Calculated properties

compound; space group; system; theory; remark; E_form [eV/atom]
Ba2Sr2SnS5; P1; P1 order with 56% unlike pairs; WC; doubtful: it includes the strain energy of another functional's geometry; -1.82
WNb; Cmme; -; PET-OMAD-S (machine-learned potential); -; -0.01
GeTa2Se4; C2/m; -; PET-OMat-S (machine-learned potential); -; -0.60
Zr4Pt4SiGe3; Pm; -; DFT-r2SCAN; -; -1.12
BiInCuCo3; No. 156; -; TM; doubtful: it includes the strain energy of another functional's geometry; 0.26
K2N2Cl; No. 12; -; DFT-r2SCAN; -; -1.00